Computed values

Task: estimate the r²SCAN+rVV10 shifted to the HSE06 gap result for C17H18O5 [C2].
Answer: refractive index for 589 nm light polarised at an angle of 31° to the a-axis 1.63, refractive index along the b axis at 589 nm 1.71 and n(589 nm) at 32° from c 2.05